Simulation summary

Within r2SCAN+rVV10, the etch step (*Si)3SiH + HBr(g) → (*Si)2SiHBr + *SiH (HBr breaking the Si-Si back bond) on Si(111), with one H on each top Si atom (1.15 nm² cell) (remark: this method missed its lab check on barriers) is found to have an E(TS) − E(adsorbed state) of 1.55 eV, a transition-state energy relative to the separated reactants of 1.42 eV, a reverse barrier of 1.45 eV and an Ea,overall (largest rise from any state to a later one) of 1.55 eV. The reaction SiHCl2* → SiCl2* + H* (decomposition of an adsorbed fragment; the group's H moves to a surface Si atom that is three or more bonds from its site, and its Si atom bonds to a surface Ge atom that is two bonds from its site) at the two atoms of one dimer (Si-SiHCl2 and Si-H) on otherwise clean Si0.5Ge0.5(001)-2×1, strained to the lattice of Si (−2.0%) (2.36 nm² cell) was studied in rev-vdW-DF2//r2SCAN+rVV10 (remark: r2SCAN+rVV10 missed its lab check on barriers; a lower path may exist; one random arrangement of the alloy; the reference surface relaxed to a lower form), where its E_act equals 1.79 eV and its reverse barrier equals 2.08 eV. Within HSE06-D3(BJ)//r2SCAN+rVV10 with a ωB97M-V cluster correction, the etch step (*O)3SiF + HF(g) + MeOH(g) → (*O)2SiF2 + *OH + CH3OH(g) (HF breaking the Si-O back bond, with MeOH as the proton's relay) on α-cristobalite SiO2(101) with 4.9 single silanols per nm² (1.63 nm² cell) (remark: r2SCAN+rVV10 missed its lab check on barriers) is found to have an E_act (adsorbed reactants → TS) of 1.60 eV, a transition-state energy relative to the separated reactants of 0.22 eV and an Ea,rev (from adsorbed products) of 0.64 eV. The reaction H2O(g) → OH* + H* (dissociative adsorption; OH goes to the In atom and H to the P atom) at two top atoms that surface each other across a trough (bare In and bare P) on clean (110) InP (1.47 nm² cell) was studied in rev-vdW-DF2//r2SCAN+rVV10 (remark: r2SCAN+rVV10 missed its lab check on barriers), where its E_act (adsorbed reactants → TS) equals 0.80 eV, its transition-state energy relative to the separated reactants equals -0.05 eV and its reverse barrier equals 0.13 eV.